compound, symmetry, functional, remark, transverse speed of sound in a polycrystal [km/s], elastic Debye temperature [K]
RbKBaSrI6, R3, GGA-PBEsol, -, 0.976, 89.22
FeCo2In3Ga, C2/m, SevenNet-l3i5 (machine-learned potential), -, 2.074, 271.7
Hg3Ga3SbAs2Te3, Cm, MACE-MPA-0 (machine-learned potential), -, 1.617, 171.5
CrB-type strontium monosilicide, Cmcm, r²SCAN, -, 3.132, 340.6
AgHg2InSeS3, Cm, PET-OMat-S (machine-learned potential), -, 1.556, 173.6
Sr3Ca5N4F4, Cm, PET-MAD-S 1.6 (machine-learned potential), -, 3.384, 435.2
Cu2Ti4SbP5, Fmm2, PET-OMAD-S (machine-learned potential), -, 3.375, 456.8
K5H4Br, Immm, GGA-PBEsol, -, 2.296, 257.0
NbVRh4Sn2, Cmmm, PET-OMat-S (machine-learned potential), not the ground state, 2.644, 350.2
HgHCl, P1, HSE06+D3(BJ), -, 0.881, 103.4
SrMn2Bi2, P-3m1, GGA-PBEsol, not the ground state, 1.234, 134.8
Cd2SnSe3S, Cm, PET-OMat-S (machine-learned potential), -, 1.567, 166.7
Pt4Pd6LiNi, I4/mmm, GGA-PBEsol, -, 2.154, 299.0
Y3GaO6, R3, PET-OMAD-S (machine-learned potential), -, 3.211, 456.2
In2Al4P5As, P3m1, GGA-PBEsol, -, 3.342, 393.3
In2AlGaS4, P1, GGA-PBEsol, -, 2.312, 268.2
KRbLaBiSe4, P2/m, GGA-PBEsol, -, 1.933, 202.6
Ge7C, Pm, GGA-PBEsol, -, 3.072, 375.3
Na2AcBiSe4, P2/m, GGA-PBEsol, -, 1.837, 200.1
KRbGeAs2, Ima2, PET-MAD-S 1.6 (machine-learned potential), -, 1.683, 175.2
Ag3Sc2InSe6, C2/m, PET-OMat-S (machine-learned potential), -, 1.554, 172.5
Ca2O2Br2Cl, Cm, GGA-PBEsol, -, 1.929, 229.1
Ca4TeSIBr, P2/m, PET-OMat-S (machine-learned potential), -, 2.071, 221.3
Mg4Au4AlGa3, P-43m, PET-OMAD-S (machine-learned potential), -, 1.665, 206.9